First-principles data

According to r2SCAN+D3(BJ), a substitutional N impurity at the S site in AuAg2S2 [#139] (substituted fraction x = 1/10) has an average DOS within approximately ±0.4 eV of the Fermi level of 0.254 states/eV per atom.
According to GGA-PBEsol, a neutral Ni-on-Pt antisite defect in CoPtNi2 [#119] (32-atom host supercell) has an average DOS within approximately ±0.4 eV of the Fermi level of 1.311 states/eV per atom, a DOS spin polarization near EF of -55.68 %, a net μ_spin per cell of 28.22 μB and a highest spin magnetic moment among all atomic sites of 1.832 μB.
At the HSE level, CuSn2 [Pnma] shows an average DOS within approximately ±0.4 eV of the Fermi level of 0.340 states/eV per atom.
According to HSE, a substitutional Zn impurity at the Ni site in Ni4CuIn [#216] (substituted fraction x = 1/16) (remark: not the ground state; doubtful) has an average DOS within approximately ±0.4 eV of the Fermi level of 0.588 states/eV per atom.
At the GGA-PBEsol level, a substitutional Si impurity at the Cu site in orthorhombic copper germanium selenide (substituted fraction x = 1/10) (remark: doubtful: it relaxed to a cell whose proportions differ from the given one's by over 8%) shows an average DOS within approximately ±0.4 eV of the Fermi level of 0.213 states/eV per atom.
According to optB86b-vdW, B substituting for N (next to 6 Ta) in Ta2NbCN2 [P3m1] (1 in 8) has an average DOS within approximately ±0.4 eV of the Fermi level of 0.519 states/eV per atom.
At the TM level, HfMoSn3Se10 [#8] shows an average DOS within approximately ±0.4 eV of the Fermi level of 0.335 states/eV per atom.
At the GGA-PBEsol level, a neutral Co monovacancy in TaCo2Ni [#123] (32-atom host supercell) shows an average DOS within approximately ±0.4 eV of the Fermi level of 0.737 states/eV per atom, a DOS spin polarization near EF of -27.34 %, a net μ_spin per cell of 4.818 μB and a highest spin magnetic moment among all atomic sites of 0.458 μB.
At the vdW-DF2 level, a neutral Ta-on-Hf antisite defect in a sheet of Hf2TaSe6 (36-atom host supercell) shows an average DOS within approximately ±0.4 eV of the Fermi level of 0.365 states/eV per atom.
At the HSE level, a substitutional Al impurity at the Cr site in rock-salt chromium nitride (dopant: Al, 25%) (remark: not the ground state) shows an average DOS within approximately ±0.4 eV of the Fermi level of 0.005 states/eV per atom, a net μ_spin per cell of 9 μB and a highest spin magnetic moment among all atomic sites of 2.642 μB.
At the r2SCAN+rVV10 level, a neutral Au-on-Nb antisite (site 2 of 3) in Nb7Au [P4/mmm] (32-atom cell) shows an average DOS within approximately ±0.4 eV of the Fermi level of 0.893 states/eV per atom.
According to HISS, a substitutional Cu impurity at the Ti site in titanium monosulfide (TiS) [#187] (substituted fraction x = 1/18) has an average DOS within approximately ±0.4 eV of the Fermi level of 0.224 states/eV per atom.
According to HISS+SOC, a substitutional Ni impurity at the Si site in La4Si2Sb [#122] (substituted fraction x = 1/8) has an average DOS within approximately ±0.4 eV of the Fermi level of 0.540 states/eV per atom.
According to r2SCAN+SOC, CaAuPb2 [#129] has an average DOS within approximately ±0.4 eV of the Fermi level of 0.448 states/eV per atom.
According to HSE06+D3(BJ), Ti substituting for Ta in 1T-TaS2 [P-3m1] (1 in 9) has an average DOS within approximately ±0.4 eV of the Fermi level of 0.342 states/eV per atom.
According to MS0, a neutral Pd monovacancy in RuPdAs [#216] (48-atom host supercell) has an average DOS within approximately ±0.4 eV of the Fermi level of 0.522 states/eV per atom.
According to r²SCAN, a substitutional Lu impurity at the Mo site in molybdenum diphosphide (MoP2) [#36] (substituted fraction x = 1/12) has an average DOS within approximately ±0.4 eV of the Fermi level of 0.230 states/eV per atom.
According to LDA, a neutral Y-on-Ga antisite defect (site 3 of 3) in ordered YGa0.75Al0.25 [#25] (32-atom host supercell) has an average DOS within approximately ±0.4 eV of the Fermi level of 0.887 states/eV per atom.
According to GGA-PBEsol, neutral interstitial Al in LaFeAl11 [#2] (26-atom host supercell) has an average DOS within approximately ±0.4 eV of the Fermi level of 0.457 states/eV per atom.
At the GGA-PBEsol level, a neutral Sn-on-Bi antisite defect (site 1 of 2) in In12SnBi3 [#123] (32-atom host supercell) (remark: doubtful) shows an average DOS within approximately ±0.4 eV of the Fermi level of 0.468 states/eV per atom.
According to HSE, a substitutional Mo impurity at the Ru site (next to 4 Al and 4 Ti) in Ti2Ru3IrAl2 [#123] (substituted fraction x = 1/12) has an average DOS within approximately ±0.4 eV of the Fermi level of 0.349 states/eV per atom.
At the AM05 level, a neutral Ti interstitial in ScZrTi2P2 [I4mm] (30-atom cell) shows an average DOS within approximately ±0.4 eV of the Fermi level of 0.777 states/eV per atom.
At the HSE level, YScSb2 [#164] (remark: doubtful) shows an average DOS within approximately ±0.4 eV of the Fermi level of 0.134 states/eV per atom.
According to r2SCAN+SOC, a substitutional Ru impurity at the Pd site in kotulskite (palladium monotelluride) [#194] (substituted fraction x = 1/16) has an average DOS within approximately ±0.4 eV of the Fermi level of 0.542 states/eV per atom.
According to GGA-PBEsol, a substitutional Ti impurity at the Cu site in T′-phase lanthanum cuprate (substituted fraction x = 1/5) has an average DOS within approximately ±0.4 eV of the Fermi level of 0.127 states/eV per atom, a DOS spin polarization near EF of 29.53 %, a net μ_spin per cell of 0.444 μB and a highest spin magnetic moment among all atomic sites of 0.283 μB.
At the HSE level, a substitutional Si impurity at the Ge site in MgLu2Ge2 [#127] (substituted fraction x = 1/12) shows an average DOS within approximately ±0.4 eV of the Fermi level of 0.208 states/eV per atom.
According to LDA (VWN), a neutral Bi-on-Ti antisite defect (site 2 of 2) in Ti4GeC2Bi [#187] (32-atom host supercell) has an average DOS within approximately ±0.4 eV of the Fermi level of 0.606 states/eV per atom.
At the r²SCAN level, As substituting for Si (5-fold site) in LaFeSi2 [Cmcm] (1 in 16) shows an average DOS within approximately ±0.4 eV of the Fermi level of 0.524 states/eV per atom.
At the r²SCAN level, a neutral Ti monovacancy (site 1 of 3) in Ti7VC4 [#160] (24-atom host supercell) shows an average DOS within approximately ±0.4 eV of the Fermi level of 0.606 states/eV per atom.
At the GGA-PBEsol level, a neutral Si vacancy in Au5AgSi [P4/mmm] (28-atom cell) shows an average DOS within approximately ±0.4 eV of the Fermi level of 0.293 states/eV per atom.
At the rMS-RPBEl level, BaPd4BiP2 [P4/mmm] shows an average DOS within approximately ±0.4 eV of the Fermi level of 0.607 states/eV per atom.
At the HSE level, Ca2MgCu4Si3 [C222] shows an average DOS within approximately ±0.4 eV of the Fermi level of 0.320 states/eV per atom.